DFT results

PBEsol run on MnCoTi2O6 (space group R3) (remark: not the ground state) finished: formation energy per atom = -2.31 eV/atom
PBE+D3 run on CsMgBr3 (space group P63/mmc) finished: atomic volume = 33.7 Å³ per atom
PBE run on ordered Cd0.5Hg0.5S0.5Se0.5 (space group P3m1), under uniaxial strain of +0.75% in the [11-20] direction finished: atomic volume = 28.5 Å³ per atom
PBE run on magnesium carbonate (MgCO3) (space group Pnma) finished: mass density = 2.805 g/cm3, average nearest-neighbor distance ⟨dNN⟩ = 1.456 angstrom, a-axis length = 5.948 angstrom, unit-cell edge length b = 7.654 angstrom, c lattice constant = 4.385 angstrom, mean distance between the magnesium site and the 6 closest atoms = 2.135 angstrom; vs lab value: MgCO3 (magnesite, R-3c): density 3 g/cm³